* surface reaction H2O2_ads → OOH_ads + H_ads on Rh(111) with 9.9 × 10¹⁴ cm⁻² of preadsorbed CO, slab cell with a surface area of 1.01 nm²: harmonic transition-state theory on RPBE//rev-vdW-DF2 (remark: the reactant is unbound in this method, so this means little) log10 of the forward rate constant in s⁻¹ (200 °C) 1.7, log10 of the forward rate constant in s⁻¹ (300 °C) 3.6, log10 of the forward rate constant in s⁻¹ (400 °C) 4.9